Simulation summary

With MS2, we obtain for monoclinic Cr3Se4 (C2/m) (-2% uniaxial strain along [010]) a cell volume per atom of 19.4 A^3/atom.
In experiments on unstrained LaH3 (Fm-3m), the density is 5350 kg/m³. With DFT (PBE), we obtain for LaH3 (Fm-3m) (+0.5% uniaxial strain along [110]) a calculated density of 5.449 g/cc, a mean distance to the closest neighbouring atom of 2.411 Å, a shortest La nearest-neighbour distance of 2.412 Å, a largest La–ligand distance in the first coordination shell of 2.414 Å and a mean ε_trans of -0.197 %.
Calculations on tetragonal BiOCl (P4/nmm) (+4.5% uniaxial strain along [110]) with revPBE+D3(BJ) yield a lowest q = 0 optical phonon frequency ν_opt (minus sign if imaginary) of 57.87 cm-1.
Calculations on tetragonal SnCdSe2 (P4mm, #99) with DFT-LDA yield a density of states within about 0.2 eV of the Fermi energy of 0.228 states/eV per atom and a mean magnitude of the group velocity on the Fermi surface of 4.361 10⁵ m/s.